First-principles data

| Crystal | Symmetry | Method | Remark | Energy relative to the Cmcm phase [meV per atom] |
|---|---|---|---|---|
| NbSi | Pm-3m | OFR2 | doubtful: it includes the strain energy of another functional's geometry | 405.5 |